## rhombohedral VTiO₃ (#161), neutral native O interstitial (Oᵢ), 40-atom cell
r2SCAN meta-GGA results
remark: not the ground state
cell spin magnetic moment: 22 μB
highest spin moment of any atom: 2.311 μB

## monoclinic B₂NAs (#12), substitutional O impurity at the N site (O_N), under +3% of biaxial strain in the (010) plane (on the ordered crystal's own axes), 12.5% O
GFN1-xTB (tight binding) results
N(E) within ~0.4 eV of EF: 0.139 states/eV per atom

## tetragonal NbP (#109), substitutional W impurity at the Nb site (W_Nb), 1 in 18
DFT (PBE) results
remark: doubtful: it includes the strain energy of another functional's geometry
energy of substitution: 1.1 eV

## HfZrO4 (P21/c)
SevenNet-0+D3(BJ) (machine-learned potential) results
formation energy per atom: -3.5 eV per atom

## MgCd3SnSiO8 (R3m)
SevenNet-0 (machine-learned potential) results
formation energy per atom: -1.7 eV per atom

## rhombohedral FeBiO₃, substitutional Ni impurity at the Fe site (Ni_Fe), 1 in 6
DFT (PBEsol) results
cell spin magnetic moment: 1.998 μB
highest spin moment of any atom: 3.593 μB

## rhombohedral In₂Te₃ (#166), 2D sheet, 2 layers
PBE+D3(BJ) results
⟨dNN⟩: 2.927 Å
thickness between the outermost atoms: 16.29 Å
average interlayer distance d: 9.383 Å

## GeSb2SeTe3, sheet
DFT (PBEsol) results
remark: doubtful
electron affinity χ: 4.3 eV

## hexagonal SnW₂NbS₈ (#187), substitutional Te impurity at the S site (Te_S) (site 2 of 4), 1 in 24
DFT-LDA results
remark: doubtful: it includes the strain energy of another functional's geometry
energy of substitution: 1.6 eV

## xenotime-type LaPO₄, substitutional Cl impurity at the O site (Cl_O), 1 in 24
r2SCAN+D3(BJ)-ATM results
calculated largest eigenvalue gap in the neighborhood of the Fermi level: 2.144 eV
calculated gap between the highest occupied and lowest unoccupied levels: 1.974 eV
expt.: undoped LaPO4 (P21/c): band gap 8.7 eV

## cubic ordered BeTe₀.₂₅Se₀.₇₅ (#215), neutral native Be interstitial (Beᵢ), 32-atom cell
r2SCAN meta-GGA results
largest displacement of a host atom: 1.167 Å

## monoclinic ordered In₀.₇₅Ga₀.₂₅Se (#6), 2D sheet, 1 layer
PBE+D3(BJ) results
effective mass of electrons: 0.18 m_e

## rhombohedral Ti₃Hf₂CN₄ (#160), neutral native N interstitial (Nᵢ), 40-atom cell, from the pure elements
PET-OMat-S (machine-learned potential) results
energy of formation: 3.2 eV

## tetragonal Ni₂KSe₂ (1 0 0) surface (#139), 5.8 Å film
SevenNet-l3i5 (machine-learned potential) results
E_surf: 0.3 J/m²

## cubic Ag₂Na (#227), neutral interstitial H (Hᵢ), 24-atom cell
LAK results
N(E) within ~0.4 eV of EF: 0.254 states/eV per atom

## Y3Sc4InN8 (Pm), neutral Sc vacancy (site 3 of 4), 32-atom cell
DFT (PBE) results
remark: doubtful: the moment doesn't fit the electron count, so bands are partly filled on this k-mesh
cell spin magnetic moment: 1.522 μB
highest spin moment of any atom: 0.240 μB

## orthorhombic NiCo₈Nb₂Ta (#25), substitutional Mn impurity at the Co site (Mn_Co) (site 4 of 8), 6.25% Mn
DFT-LDA results
N(E) within ~0.4 eV of EF: 1.073 states/eV per atom
near-EF spin polarization: -6.03 %
highest spin moment of any atom: 1.474 μB

## tetragonal SnS₂ (1 1 0) surface (#122), 10.8 Å film
DFT (PBE) results
ionization potential (IP): 6.6 eV
expt.: SnS2 (P-3m1): ionisation energy 6.44 eV (single crystal, 300 K, slight surface contamination, possible band bending, XPS)

## monoclinic ordered SnS₁.₂₅Se₀.₇₅ (#8), neutral native Sn interstitial (Snᵢ), 24-atom cell
DFT (PBEsol) results
calculated gap between the highest occupied and lowest unoccupied levels: 0.000 eV

## orthorhombic ordered Sn₀.₇₅Si₀.₂₅O₂ (#65), substitutional N impurity at the O site (N_O) (next to 1 Si and 2 Sn), 1 in 16
DFT (PBEsol) results
lattice parameter along the a axis: 6.558 Å
b: 6.572 Å
lattice constant c: 6.184 Å
⟨dNN⟩ (dopant site, 3-fold coordination): 2.016 Å
relative change in volume per atom: 0.939 %

## orthorhombic Ge₂PBr (#31), 2D sheet, 1 layer
HSE06@PBE results
electron affinity χ: 4.0 eV

## monoclinic AlGa₃In₂Sb₆ (#8)
PET-OMat-S (machine-learned potential) results
cell volume per atom: 32 Å3/atom

## orthorhombic BiInNi₂ (1 0 0) surface (#31), 6.0 Å film
SevenNet-l3i5 (machine-learned potential) results
E_surf: 0.9 J/m²

## orthorhombic ordered In₀.₄Al₀.₆As (#44), substitutional Ge impurity at the As site (Ge_As) (site 1 of 3), 10% Ge
DFT (PBEsol) results
lattice parameter along the a axis: 4.044 Å
b: 20.75 Å
lattice constant c: 5.935 Å
⟨dNN⟩ (dopant site, 4-fold coordination): 2.537 Å
relative change in volume per atom: 0.220 %